Calculated properties

With r²SCAN, we obtain for Mn$_5$O$_8$ (C2/m) a D$_{calc}$ of 4.99 g/cm^3 and a signed distance to the hull of all other phases (positive above) of -13 meV/atom. Measurements on it find a density of 4.85 g/cm³ (monoclinic, 293 K).
With r²SCAN, we obtain for CuCrSnS4 (P4122) a D$_{calc}$ of 4.56 g/cm^3, a signed distance to the hull of all other phases (positive above) of -42 meV/atom and an E$_{coh}$ per atom of 3.94 eV per atom. As measured, CuCrSnS4 (cubic, Fd-3m) has a density of 4.587 g/cm³ (calculated from lattice parameter).
Calculations on ScB4 (P4/mbm) with r²SCAN yield a D$_{calc}$ of 3.12 g/cm^3, a signed distance to the hull of all other phases (positive above) of 24 meV/atom, an E$_{coh}$ per atom of 6.29 eV per atom and a DOS at the Fermi level of 0.11 per eV per atom.
Calculations on La$_2$SnO (P4/nmm) with HSE yield a D$_{calc}$ of 6.47 g/cm^3 and a signed distance to the hull of all other phases (positive above) of 20 meV/atom.
With r²SCAN, we obtain for ErFe8Al4 (I4/mmm) a D$_{calc}$ of 6.64 g/cm^3, a signed distance to the hull of all other phases (positive above) of 70 meV/atom and a DOS at the Fermi level of 0.59 per eV per atom.
With r²SCAN, we obtain for V$_2$SnC MAX phase a D$_{calc}$ of 7.12 g/cm^3, a signed distance to the hull of all other phases (positive above) of 42 meV/atom and a DOS at the Fermi level of 0.63 per eV per atom.
With r²SCAN, we obtain for Hf$_2$GaSb$_3$ (P$\bar{4}$m2) a D$_{calc}$ of 9.91 g/cm^3, a signed distance to the hull of all other phases (positive above) of -18 meV/atom, an E$_{coh}$ per atom of 4.38 eV per atom and a DOS at the Fermi level of 0.34 per eV per atom.
Calculations on příbramite (CuSbSe2) (Pnma) with r²SCAN+rVV10 yield a D$_{calc}$ of 6.06 g/cm^3, a signed distance to the hull of all other phases (positive above) of -8 meV/atom and an E$_{coh}$ per atom of 3.33 eV per atom.
With r²SCAN, we obtain for InGeSe (R$\bar{3}$m) a D$_{calc}$ of 5.23 g/cm^3, a signed distance to the hull of all other phases (positive above) of 5 meV/atom and an E$_{coh}$ per atom of 3.38 eV per atom.
Calculations on CuHg$_2$AlS$_4$ (I$\bar{4}$) with r²SCAN yield a D$_{calc}$ of 5.91 g/cm^3, a signed distance to the hull of all other phases (positive above) of 17 meV/atom and an E$_{coh}$ per atom of 3.11 eV per atom.
With r²SCAN, we obtain for Y$_2$Ni$_3$Sn$_5$ (Cmc2$_1$) a D$_{calc}$ of 7.86 g/cm^3, a signed distance to the hull of all other phases (positive above) of 41 meV/atom, an E$_{coh}$ per atom of 4.33 eV per atom and a DOS at the Fermi level of 0.37 per eV per atom.
With r²SCAN, we obtain for chalcopyrite silver aluminum diselenide a D$_{calc}$ of 4.94 g/cm^3, a signed distance to the hull of all other phases (positive above) of -49 meV/atom and an E$_{coh}$ per atom of 3.62 eV per atom. As measured, it has a density of 5.07 g/cm³ (chalcopyrite, X-ray).
Calculations on MgZn3Te4 (P-43m) with r²SCAN+rVV10 yield a D$_{calc}$ of 5.16 g/cm^3, a signed distance to the hull of all other phases (positive above) of 17 meV/atom and an E$_{coh}$ per atom of 2.75 eV per atom.
With r²SCAN0, we obtain for Ruddlesden-Popper SrSm$_2$Al$_2$O$_7$ a D$_{calc}$ of 6.82 g/cm^3 and a signed distance to the hull of all other phases (positive above) of -19 meV/atom.
With r²SCAN, we obtain for InV2O6 (C2/m) a D$_{calc}$ of 5.05 g/cm^3 and an E$_{coh}$ per atom of 5.56 eV per atom.
With r²SCAN, we obtain for fresnoite-type Rb$_2$V$_3$O$_8$ a D$_{calc}$ of 3.39 g/cm^3, a signed distance to the hull of all other phases (positive above) of -21 meV/atom and an E$_{coh}$ per atom of 5.53 eV per atom.